{"formula": "CaCu2O3", "sg": "No. 65", "xc": "r²SCAN+U", "shear modulus [GPa]": 52, "Young's modulus [GPa]": 137}
{"formula": "Sr2Sn3O8", "sg": "P63mc", "xc": "r²SCAN", "shear modulus [GPa]": 30, "Young's modulus [GPa]": 82}